formula; symmetry; system; theory; lowest optical phonon at the zone centre (negative if imaginary) [cm⁻¹]
L21 FeCo2Si; -; -; PET-OMat-S (machine-learned potential); 210.8
beta-molybdenum disilicide; P6_222, #180; +3.6% biaxial strain in the (0001) plane; PBEsol; 185.5